Calculated properties

[r2SCAN+rVV10] Na2AuSb (space group Cmcm): calculated band gap = 0.50 eV
[DFT-r2SCAN] Sc6C2S (space group P-31m): calculated band gap = 0.00 eV
[DFT-HSE06] SrNbSbO₆ (space group P3̄1c): calculated band gap = 4.42 eV
[DFT-HSE06] Au₈SnSb₂ (space group P1̄): calculated band gap = 0.00 eV
[DFT-HSE06] Cu2MnInS4 (space group I-42m): calculated band gap = 0.00 eV
[r2SCAN+U+rVV10] Tl₃Mn₂Cl₂F₅ (space group I4/mmm): calculated band gap = 3.41 eV
[r2SCAN+rVV10] Li₂Hf(OH)₆ (space group R3̄): calculated band gap = 6.07 eV
[DFT-r2SCAN] Sr2AuGa (space group P21/m): calculated band gap = 0.00 eV
[DFT-r2SCAN] MgRh4Ir3 (space group C2/m): calculated band gap = 0.00 eV
[DFT-HSE06] RbY₂AgSe₄ (space group Cmcm): calculated band gap = 1.97 eV
[DFT-r2SCAN] Y₃Ag₃In₈ (space group Immm): calculated band gap = 0.00 eV
[DFT-HSE06] Cu₃TeS (space group P2₁/m): calculated band gap = 0.00 eV
[DFT-HSE06] NaLiOsBr₆ (space group P3̄1c): calculated band gap = 1.33 eV
[DFT-HSE06] RuPSe (space group P2₁/c): calculated band gap = 0.82 eV
[DFT-HSE06] LaFeCoC₂ (space group I4̄m2): calculated band gap = 0.00 eV
[DFT-HSE06] SrPmAgS3 (space group P21/m) (remark: 4f levels left out): calculated band gap = 1.90 eV
[DFT-HSE06] NaNd₂CuS₄ (space group Cmcm) (remark: 4f levels left out): calculated band gap = 1.78 eV
[DFT-HSE06] HgGeF5 (space group P-1): calculated band gap = 3.69 eV
[DFT-HSE06] Cs₂LiVF₆ (space group C2/m): calculated band gap = 3.62 eV
[r2SCAN+rVV10] InTi3Se6 (space group R-3): calculated band gap = 0.00 eV
[DFT-r2SCAN] Sc₃Zn₇Ga₄ (space group C2/m): calculated band gap = 0.00 eV
[DFT-r2SCAN] Ti₅NbBi₂ (space group P4̄m2): calculated band gap = 0.00 eV
[DFT-HSE06] U2Np3O10 (space group P-1): calculated band gap = 1.83 eV
[DFT-HSE06] Tl₃Pb₂NpTe₆ (space group C2/m): calculated band gap = 0.00 eV